compound, case, theory, remark, result
a 5-layer stack of BN in Ab Bc Ca Bc Ca stacking, "sites lettered from the bottom, anions in capitals", optB86b-vdW, not checked against measurements, mean electrostatic potential at layer 2's atoms minus layer 1's (from the bottom) 163.2 mV; mean electrostatic potential at layer 3's atoms minus layer 2's (from the bottom) 140.9 mV; mean electrostatic potential at layer 4's atoms minus layer 3's (from the bottom) -135.3 mV; mean electrostatic potential at layer 5's atoms minus layer 4's (from the bottom) 112.3 mV
5-layer stack of WS2 in AbA BcB CaC AbA BaB stacking, "stacking written from the bottom layer up, anion sites capitalized", optB86b-vdW, not checked against measurements, mean electrostatic potential at layer 2's atoms minus layer 1's (from the bottom) -49.6 mV; mean electrostatic potential at layer 3's atoms minus layer 2's (from the bottom) -57.7 mV; mean electrostatic potential at layer 4's atoms minus layer 3's (from the bottom) -57.9 mV; mean electrostatic potential at layer 5's atoms minus layer 4's (from the bottom) -8.0 mV
5-layer stack of MoS2 in AbA BcB CaC BcB CbC stacking, "stacking written from the bottom layer up, anion sites capitalized", optB86b-vdW, not checked against measurements, mean electrostatic potential at layer 2's atoms minus layer 1's (from the bottom) -50.4 mV; mean electrostatic potential at layer 3's atoms minus layer 2's (from the bottom) -57.9 mV; mean electrostatic potential at layer 4's atoms minus layer 3's (from the bottom) 56.3 mV; mean electrostatic potential at layer 5's atoms minus layer 4's (from the bottom) -7.9 mV
4-layer WSe2 with AbA BcB AbA BcB stacking, "stacking written from the bottom layer up, anion sites capitalized", optB86b-vdW, not checked against measurements, mean electrostatic potential at layer 2's atoms minus layer 1's (from the bottom) -39.1 mV; mean electrostatic potential at layer 3's atoms minus layer 2's (from the bottom) 47.4 mV; mean electrostatic potential at layer 4's atoms minus layer 3's (from the bottom) -57.1 mV